{"compound": "La7Pd2Ag2", "space_group": "Imm2, #44", "method": "r²SCAN", "magnetization M [μB per atom]": 0.00}
{"compound": "Cs3K(NO3)2", "space_group": "P-3m1, #164", "method": "r²SCAN", "magnetization M [μB per atom]": 0.00}
{"compound": "SrFe2AmO6", "space_group": "Pmn21, #31", "method": "r2SCAN+U", "magnetization M [μB per atom]": 0.50}
{"compound": "Sc6Ir7Al16", "space_group": "Fm-3m, #225", "method": "r²SCAN", "magnetization M [μB per atom]": 0.03}
{"compound": "Co6BP", "space_group": "C2, #5", "method": "r²SCAN", "magnetization M [μB per atom]": 1.03}
{"compound": "AgCuF3", "space_group": "C2/m, #12", "method": "r2SCAN+U", "magnetization M [μB per atom]": 0.00}
{"compound": "FeRhPtZn", "space_group": "F-43m", "method": "r²SCAN", "magnetization M [μB per atom]": 1.08}
{"compound": "V6O5F19", "space_group": "Cm, #8", "method": "r2SCAN+U+rVV10", "magnetization M [μB per atom]": 0.00}